With RPBE, we obtain for molybdenum substituted for silicon at the (101) twin boundary in MnP-structured NiSi (0.99 at/nm² of solute) (remark: not checked against measurements; a lower structure may exist) a segregation energy at the most favorable site relative to the corresponding bulk NiSi site, negative if segregating of -1.10 eV.